Calculated properties

r2SCAN predicts that Mg6Cu16Si7-type Zr6Ni16Ge7 has an elastic constant C11 of 315 GPa, an elastic constant C12 of 127 GPa and an elastic constant C44 of 89.0 GPa.

r²SCAN+rVV10 gives C24H12Br2F8N6O2 (P-1) a mean Bader basin volume V_Bader of C of 9.0 Å3, a mean Bader basin volume V_Bader of H of 5.8 Å3, a mean Bader basin volume V_Bader of O of 15.6 Å3, a mean Bader basin volume V_Bader of N of 14.3 Å3, a mean Bader basin volume V_Bader of Br of 33.8 Å3 and a mean Bader basin volume V_Bader of F of 15.3 Å3.

r²SCAN+rVV10 gives C18H17N3 (P-1) a NN C–H separation of 1.08 angstrom, a NN C–N separation of 1.16 angstrom and a C–C nearest-neighbor distance of 1.35 angstrom.

r²SCAN+rVV10 predicts that AgInTiTe3 (P21/m) has a percentage of solar radiation absorbed by an opaque slab of 55 %, a visible light transmission (VLT) through a 10 nm film of 26 %, a hyperbolic spectral bandwidth Δ(ħω) of 0.00 eV and a ⟨ε_2^inter⟩ (800–2500 nm) of 13.

r2SCAN predicts that fluorite-type lanthanum dihydride has a ΔE_f of -0.7 eV per atom. Experiment gives it a formation enthalpy of -48.3 kcal/mol (298 K).

HSE06 predicts that BaZnOSe (P3m1) has a computed electronic band gap of 3.0 eV.

r2SCAN predicts that Mg2CoNiGe2 (Ibam) has an unsigned quadrupole coupling constant (QCC) of Co of 3.12 MHz, a highest zero-field quadrupole resonance frequency of the Co nuclei of 0.665 MHz, a zz component of the Ni electric-field-gradient tensor in its principal axis system of 0.30 ×10²¹ V/m², an asymmetry parameter η of the Ni EFG tensor of 0.35, an unsigned quadrupole coupling constant (QCC) of Ni of 1.16 MHz and a highest zero-field quadrupole resonance frequency of the Ni nuclei of 0.592 MHz.

r²SCAN+U+rVV10 predicts that KMgTiBr6 (Cc) has a Weiss constant θ of 0.40 K.

r²SCAN+rVV10 shifted to the HSE06 gap gives C28H24Cd2N6O12 (P-1) an index of refraction at 589 nm along a principal axis tilted 26° from a of 1.56, a RI at 589 nm (14° from the c axis) of 1.97 and a refractive index for 589 nm light polarised at an angle of 43° to the b-axis of 2.18.

r²SCAN+rVV10 shifted to the HSE06 gap predicts that Cs2CrTiS4 (Fddd) has a real part of the refractive index for E ∥ a at 589 nm of 2.30, a real part of the refractive index for E ∥ b at 589 nm of 1.87 and an index of refraction along c at a wavelength of 589 nm of 2.28.

r2SCAN predicts that ordered Hf0.5Zr0.5Mo2 (F-43m) has a ΔE_f of -0.1 eV per atom.

HSE06 gives RbCo2PdBr8 (P-1) a computed direct gap E_g^dir of 1.15 eV.

r²SCAN+rVV10 predicts that Sr2YAgSe4 (P2/m) has a Pugh's ratio B/G of 2.07, a speed of longitudinal sound waves of 4.17 km s⁻¹, a transverse sound velocity of 2.26 km s⁻¹, an average acoustic velocity of 2.52 km s⁻¹, a Debye temp. of 251 K and a κ_min of 0.54 W m-1 K-1.

r2SCAN predicts that Sc4AuSbO (Cmcm) has a perceptual lightness L* of 71, an a* coordinate in CIELAB color space of 5, a CIE 1976 b* coordinate of 10 and a C* of 11.

r²SCAN+U+rVV10 shifted to the HSE06 gap predicts that Tl2MnBr4Cl2 (I4/mmm) has a RI at 589 nm (polarization ⊥ c) of 3.39 and an index of refraction along c at a wavelength of 589 nm of 2.70.

r2SCAN gives Pt2CoGa (P4/mmm) a magnitude of the Co spin magnetic moment with spin-orbit coupling of 2.08 Bohr magnetons.